Calculations on Ba2TiSe4 (space group No. 62) with r2SCAN+rVV10 yield an electron effective mass me* along the a direction of 1.0 m0, an effective electron mass in the b direction of 1.5 m0 and a me* along c of 2.1 m0.
Calculations on CaTi4O9 (space group No. 85) with r²SCAN yield an in-plane electron effective mass m*ab of 0.93 m0.
Calculations on Tl2S (space group R3) with r2SCAN+rVV10 yield an in-plane electron effective mass m*ab of 0.65 m0 and a me* along c of 0.59 m0.
Calculations on Mn5TiO12 (space group No. 12) with r2SCAN+U+rVV10 yield an effective electron mass at 9° to the a direction of 1.2 m0, an effective electron mass in the b direction of 1.2 m0 and an electron m* at 9° relative to the a–b plane normal of 3.2 m0.
In the lab, Ag2Se (P212121) shows an electron mass of 0.1 m_e (in equilibrium with selenium) and an electron mass of 0.32 m_e. Calculations on silver selenide (space group No. 129) with r2SCAN+rVV10 yield an in-plane electron effective mass m*ab of 0.15 m0 and a me* along c of 0.89 m0.
Calculations on Gd2SnAt2 (space group No. 164) with r2SCAN+rVV10 yield an in-plane electron effective mass m*ab of 0.29 m0 and a me* along c of 1.2 m0.
Calculations on AgP3Se6 (space group No. 5) with r2SCAN+rVV10 yield an effective mass mn* for electrons 19° away from [101] of 0.55 m0, an effective electron mass in the b direction of 0.57 m0 and an effective mass mn* for electrons 13° away from [10−1] of 1.1 m0.
With r²SCAN, we obtain for NaBa3Sm3Si6O20 (space group Ama2) an effective electron mass in the b direction of 0.51 m0, a me* along c of 0.51 m0 and an electron effective mass me* along the a direction of 0.53 m0.